Relaxed structures from a DFT study of B on Si's site next to interstitial C in Si (Fd-3m)

They can include metastable forms and reference structures, such as a clean host or a free molecule. Learned potentials proposed many of the starting structures, and made any amorphous part.

A periodic cell (BCSi215, charge +1), relaxed in HSE06:
217
Lattice="16.3327 0 0 0 0 16.3327 0 -16.3327 0" pbc="T T T"
Si 0.677 -15.65 0.685
Si 6.105 -15.657 0.671
Si 11.558 -15.648 0.698
Si 3.398 -12.937 0.676
Si 8.84 -12.93 0.688
Si 14.287 -12.92 0.698
Si 0.68 -10.216 0.674
Si 6.123 -10.211 0.679
Si 11.569 -10.202 0.688
Si 3.406 -7.493 0.67
Si 8.849 -7.485 0.679
Si 14.295 -7.467 0.671
Si 0.679 -4.763 0.676
Si 6.132 -4.767 0.669
Si 11.575 -4.76 0.676
Si 3.401 -2.041 0.676
Si 8.854 -2.041 0.674
Si 14.288 -2.038 0.685
Si 4.757 -14.294 2.042
Si 15.65 -14.29 2.048
Si 2.037 -11.577 2.039
Si 7.482 -11.569 2.045
Si 4.764 -8.851 2.038
Si 15.648 -8.859 2.03
Si 10.207 -8.844 2.045
Si 2.043 -6.134 2.026
Si 7.489 -6.125 2.038
Si 12.932 -6.118 2.042
Si 4.773 -3.405 2.026
Si 10.215 -3.399 2.039
Si 15.652 -3.403 2.039
Si 2.041 -0.681 2.039
Si 7.497 -0.677 2.03
Si 12.929 -0.679 2.048
Si 10.201 -14.288 2.058
Si 12.926 -11.563 2.058
Si 3.399 -15.656 3.406
Si 8.856 -15.657 3.422
Si 14.291 -15.653 3.409
Si 0.679 -12.934 3.41
Si 6.125 -12.937 3.402
Si 11.571 -12.933 3.418
Si 3.406 -10.22 3.396
Si 8.849 -10.211 3.404
Si 14.295 -10.218 3.422
Si 0.688 -7.509 3.38
Si 6.131 -7.493 3.396
Si 11.576 -7.487 3.402
Si 3.416 -4.778 3.38
Si 8.858 -4.767 3.396
Si 14.294 -4.76 3.406
Si 0.684 -2.046 3.397
Si 6.148 -2.05 3.38
Si 11.573 -2.041 3.41
Si 15.653 -6.159 4.731
Si 2.056 -3.418 4.735
Si 4.797 -0.682 4.731
Si 2.037 -14.294 4.773
Si 7.485 -14.294 4.771
Si 12.936 -14.298 4.78
Si 4.765 -11.577 4.762
Si 10.208 -11.57 4.771
Si 15.651 -11.598 4.794
Si 2.043 -8.863 4.755
Si 7.489 -8.851 4.764
Si 12.932 -8.847 4.771
Si 4.772 -6.133 4.756
Si 10.216 -6.127 4.762
Si 7.501 -3.405 4.755
Si 12.933 -3.398 4.773
Si 10.236 -0.68 4.794
Si 15.656 -0.685 4.762
Si 0.674 -15.664 6.135
Si 6.122 -15.656 6.129
Si 3.4 -12.932 6.127
Si 8.852 -12.937 6.129
Si 0.679 -10.213 6.127
Si 6.132 -10.22 6.122
Si 11.575 -10.213 6.129
Si 3.416 -7.509 6.112
Si 8.858 -7.493 6.122
Si 14.294 -7.484 6.129
Si 0.711 -4.824 6.065
Si 6.147 -4.778 6.112
Si 11.571 -4.762 6.127
Si 3.462 -2.072 6.065
Si 8.852 -2.041 6.127
Si 14.302 -2.036 6.134
Si 11.618 -15.658 6.177
Si 14.297 -12.98 6.176
Si 15.65 -3.494 7.395
Si 2.132 -0.679 7.395
Si 4.754 -14.294 7.491
Si 10.214 -14.297 7.494
Si 2.042 -11.569 7.486
Si 7.489 -11.577 7.49
Si 12.936 -11.575 7.494
Si 4.773 -8.863 7.484
Si 10.215 -8.85 7.49
Si 15.652 -8.85 7.486
Si 2.056 -6.154 7.471
Si 7.501 -6.134 7.484
Si 12.933 -6.116 7.491
Si 4.792 -3.418 7.471
Si 10.208 -3.403 7.486
Si 7.488 -0.681 7.486
Si 15.658 -14.357 7.577
Si 12.995 -0.687 7.577
Si 0.919 -2.281 8.609
Si 6.118 -12.934 8.848
Si 11.564 -12.926 8.849
Si 3.401 -10.213 8.848
Si 8.854 -10.216 8.848
Si 0.684 -7.492 8.843
Si 6.148 -7.509 8.84
Si 11.573 -7.48 8.848
Si 3.462 -4.824 8.817
Si 8.852 -4.763 8.848
Si 6.13 -2.046 8.843
Si 3.393 -15.664 8.853
Si 8.843 -15.65 8.851
Si 0.676 -12.921 8.852
Si 14.288 -10.204 8.851
Si 14.302 -4.755 8.853
Si 11.559 -2.037 8.852
Si 14.323 -15.685 9.073
B 16.147 -1.176 9.713
Si 1.95 -14.357 10.202
Si 7.48 -14.29 10.211
Si 4.733 -11.598 10.209
Si 10.207 -11.569 10.219
Si 15.645 -11.562 10.215
Si 7.497 -8.859 10.212
Si 2.041 -8.85 10.208
Si 12.929 -8.841 10.211
Si 4.797 -6.159 10.207
Si 10.236 -6.095 10.209
Si 15.656 -6.127 10.204
Si 2.133 -3.494 10.21
Si 7.488 -3.403 10.208
Si 12.995 -3.312 10.202
Si 4.766 -0.685 10.204
Si 10.201 -0.674 10.216
Si 12.894 -14.255 10.267
C 15.327 -0.356 10.533
Si 0.455 -15.685 11.537
Si 14.323 -1.816 11.537
Si 6.119 -15.653 11.569
Si 11.524 -15.626 11.596
Si 3.351 -12.98 11.564
Si 8.83 -12.92 11.573
Si 14.265 -12.886 11.596
Si 0.677 -10.204 11.572
Si 6.105 -10.218 11.565
Si 11.558 -10.191 11.573
Si 3.399 -7.484 11.566
Si 8.856 -7.467 11.565
Si 14.291 -7.48 11.569
Si 0.674 -4.755 11.558
Si 6.122 -4.76 11.566
Si 11.618 -4.713 11.564
Si 3.393 -2.036 11.558
Si 8.843 -2.038 11.572
Si 4.747 -14.298 12.924
Si 2.033 -11.575 12.925
Si 7.47 -11.563 12.934
Si 4.757 -8.847 12.928
Si 10.201 -8.831 12.934
Si 15.65 -8.841 12.932
Si 2.037 -6.116 12.927
Si 7.485 -6.118 12.928
Si 12.936 -6.109 12.924
Si 4.754 -3.398 12.927
Si 10.214 -3.395 12.925
Si 15.659 -3.312 12.865
Si 1.95 -0.687 12.865
Si 7.48 -0.679 12.932
Si 10.175 -14.268 12.954
Si 15.593 -14.255 12.967
Si 12.907 -11.537 12.954
Si 12.894 -0.622 12.966
Si 3.351 -15.658 14.242
Si 14.297 -4.713 14.242
Si 8.83 -15.648 14.302
Si 14.265 -15.626 14.336
Si 0.679 -12.926 14.296
Si 6.11 -12.933 14.289
Si 11.555 -12.917 14.305
Si 3.398 -10.214 14.285
Si 8.84 -10.202 14.292
Si 14.287 -10.191 14.302
Si 0.679 -7.48 14.287
Si 6.125 -7.487 14.284
Si 11.571 -7.472 14.289
Si 3.4 -4.762 14.289
Si 8.852 -4.76 14.285
Si 0.676 -2.037 14.301
Si 6.118 -2.041 14.287
Si 11.565 -2.04 14.296
Si 2.033 -14.297 15.646
Si 2.037 -8.85 15.645
Si 4.765 -6.127 15.645
Si 15.651 -6.095 15.624
Si 7.489 -3.399 15.645
Si 12.936 -3.395 15.646
Si 4.733 -0.68 15.624
Si 7.47 -14.288 15.659
Si 12.907 -14.268 15.685
Si 4.757 -11.57 15.652
Si 10.197 -11.558 15.663
Si 15.641 -11.569 15.653
Si 7.482 -8.844 15.653
Si 12.926 -8.831 15.659
Si 10.208 -6.119 15.652
Si 2.042 -3.403 15.652
Si 10.207 -0.67 15.653
Si 15.645 -0.674 15.659

A periodic cell (BCSi215, net moment 1 μB), relaxed in HSE06:
217
Lattice="16.3327 0 0 0 0 16.3327 0 -16.3327 0" pbc="T T T"
Si 0.68 -15.659 0.672
Si 6.111 -15.661 0.663
Si 11.573 -15.658 0.675
Si 3.404 -12.944 0.673
Si 8.846 -12.938 0.682
Si 14.293 -12.944 0.674
Si 0.684 -10.214 0.688
Si 6.126 -10.212 0.678
Si 11.569 -10.217 0.685
Si 3.405 -7.484 0.68
Si 8.848 -7.489 0.68
Si 14.29 -7.485 0.693
Si 0.681 -4.753 0.67
Si 6.127 -4.764 0.679
Si 11.569 -4.758 0.68
Si 3.399 -2.041 0.668
Si 8.856 -2.041 0.672
Si 14.293 -2.041 0.675
Si 4.765 -14.3 2.039
Si 10.21 -14.3 2.04
Si 15.654 -14.302 2.04
Si 2.044 -11.585 2.04
Si 7.488 -11.572 2.04
Si 12.931 -11.585 2.039
Si 15.654 -8.851 2.04
Si 4.766 -8.849 2.038
Si 10.21 -8.849 2.041
Si 2.044 -6.114 2.033
Si 7.488 -6.127 2.04
Si 12.931 -6.114 2.047
Si 4.765 -3.398 2.034
Si 10.21 -3.398 2.045
Si 15.654 -3.398 2.04
Si 2.042 -0.683 2.038
Si 7.488 -0.682 2.04
Si 12.933 -0.683 2.042
Si 3.403 -15.658 3.405
Si 8.865 -15.661 3.417
Si 14.295 -15.659 3.408
Si 0.683 -12.944 3.405
Si 6.13 -12.938 3.398
Si 11.571 -12.944 3.407
Si 3.407 -10.217 3.395
Si 8.849 -10.212 3.402
Si 14.292 -10.214 3.391
Si 0.685 -7.485 3.386
Si 6.127 -7.489 3.4
Si 11.57 -7.484 3.399
Si 3.407 -4.758 3.399
Si 8.848 -4.764 3.4
Si 14.294 -4.753 3.409
Si 0.682 -2.041 3.405
Si 6.12 -2.041 3.408
Si 11.576 -2.041 3.411
Si 2.05 -8.843 4.745
Si 15.652 -6.139 4.748
Si 2.042 -14.304 4.774
Si 7.488 -14.3 4.762
Si 12.939 -14.298 4.774
Si 4.769 -11.576 4.758
Si 10.208 -11.578 4.761
Si 15.659 -11.562 4.751
Si 12.929 -8.856 4.751
Si 7.489 -8.849 4.762
Si 4.77 -6.121 4.757
Si 10.21 -6.123 4.762
Si 2.042 -3.404 4.766
Si 7.493 -3.398 4.762
Si 12.939 -3.391 4.782
Si 4.746 -0.69 4.781
Si 10.248 -0.674 4.8
Si 15.656 -0.684 4.775
Si 0.678 -15.66 6.145
Si 6.123 -15.658 6.125
Si 3.406 -12.932 6.121
Si 8.854 -12.944 6.123
Si 14.29 -12.907 6.109
Si 0.687 -10.196 6.106
Si 6.133 -10.217 6.121
Si 11.565 -10.208 6.117
Si 3.415 -7.493 6.112
Si 8.847 -7.484 6.122
Si 14.291 -7.499 6.11
Si 0.692 -4.796 6.104
Si 6.128 -4.758 6.121
Si 11.573 -4.765 6.125
Si 8.859 -2.04 6.129
Si 11.642 -15.665 6.194
Si 3.367 -2.038 6.16
Si 14.311 -2.041 6.157
Si 4.754 -14.304 7.485
Si 10.222 -14.298 7.491
Si 15.68 -14.229 7.462
Si 7.487 -11.585 7.483
Si 12.928 -11.558 7.48
Si 2.063 -11.536 7.465
Si 10.199 -8.856 7.481
Si 4.782 -8.843 7.478
Si 15.655 -8.85 7.476
Si 12.919 -6.155 7.471
Si 2.051 -6.144 7.476
Si 7.495 -6.114 7.483
Si 15.645 -3.476 7.465
Si 4.761 -3.404 7.485
Si 10.23 -3.391 7.491
Si 7.49 -0.683 7.486
Si 1.972 -0.711 7.556
Si 13.058 -0.654 7.61
Si 3.382 -15.66 8.85
Si 8.856 -15.659 8.848
Si 0.703 -12.875 8.825
Si 6.122 -12.944 8.845
Si 11.557 -12.907 8.842
Si 3.421 -10.196 8.84
Si 8.839 -10.214 8.844
Si 14.29 -10.201 8.842
Si 0.687 -7.499 8.84
Si 6.141 -7.485 8.842
Si 11.558 -7.499 8.843
Si 3.424 -4.796 8.836
Si 8.857 -4.753 8.847
Si 14.281 -4.816 8.833
Si 6.122 -2.041 8.845
Si 0.63 -2.172 8.898
Si 11.605 -2.041 8.863
Si 14.421 -15.5 8.973
C 15.654 -16.179 10.206
Si 7.488 -14.302 10.206
Si 2.065 -14.229 10.18
Si 12.91 -14.229 10.232
Si 4.777 -11.563 10.201
Si 10.198 -11.562 10.212
Si 15.654 -11.55 10.206
Si 7.488 -8.851 10.206
Si 2.052 -8.85 10.205
Si 12.924 -8.85 10.207
Si 15.654 -6.151 10.206
Si 4.779 -6.139 10.208
Si 10.196 -6.139 10.204
Si 2.063 -3.476 10.215
Si 12.913 -3.476 10.197
Si 7.488 -3.398 10.206
B 15.654 -1.319 10.206
Si 4.753 -0.684 10.204
Si 10.223 -0.684 10.208
Si 0.554 -15.5 11.439
Si 14.346 -2.172 11.515
Si 3.37 -2.041 11.55
Si 6.12 -15.659 11.565
Si 11.593 -15.66 11.562
Si 3.418 -12.907 11.571
Si 8.853 -12.944 11.568
Si 14.273 -12.875 11.587
Si 0.686 -10.201 11.57
Si 6.136 -10.214 11.568
Si 11.554 -10.196 11.572
Si 3.418 -7.499 11.569
Si 8.834 -7.485 11.57
Si 14.288 -7.499 11.572
Si 0.694 -4.816 11.579
Si 6.118 -4.753 11.566
Si 11.552 -4.796 11.576
Si 8.853 -2.041 11.567
Si 1.918 -0.654 12.803
Si 4.754 -14.298 12.921
Si 10.222 -14.304 12.927
Si 2.047 -11.558 12.932
Si 7.488 -11.585 12.929
Si 12.913 -11.536 12.948
Si 4.777 -8.856 12.932
Si 10.193 -8.843 12.934
Si 15.653 -8.85 12.937
Si 2.057 -6.155 12.942
Si 7.481 -6.114 12.929
Si 12.924 -6.144 12.936
Si 15.663 -3.476 12.948
Si 4.745 -3.391 12.921
Si 10.214 -3.404 12.927
Si 7.486 -0.683 12.927
Si 13.003 -0.711 12.857
Si 15.628 -14.229 12.95
Si 3.334 -15.665 14.219
Si 8.853 -15.658 14.288
Si 14.298 -15.66 14.267
Si 0.686 -12.907 14.303
Si 6.121 -12.944 14.289
Si 11.569 -12.932 14.291
Si 3.411 -10.208 14.296
Si 8.842 -10.217 14.292
Si 14.288 -10.196 14.306
Si 0.685 -7.499 14.303
Si 6.128 -7.484 14.29
Si 11.56 -7.493 14.3
Si 3.403 -4.765 14.287
Si 8.847 -4.758 14.291
Si 14.284 -4.796 14.309
Si 0.665 -2.041 14.255
Si 6.116 -2.04 14.284
Si 11.608 -2.038 14.252
Si 2.036 -14.298 15.638
Si 7.487 -14.3 15.65
Si 12.933 -14.304 15.638
Si 2.037 -3.391 15.63
Si 7.482 -3.398 15.65
Si 12.933 -3.404 15.646
Si 4.727 -0.674 15.612
Si 10.229 -0.69 15.631
Si 15.652 -0.684 15.637
Si 4.767 -11.578 15.652
Si 10.206 -11.576 15.654
Si 15.649 -11.562 15.662
Si 2.047 -8.856 15.661
Si 7.486 -8.849 15.65
Si 12.926 -8.843 15.667
Si 4.766 -6.123 15.651
Si 10.205 -6.121 15.655
Si 15.656 -6.139 15.664
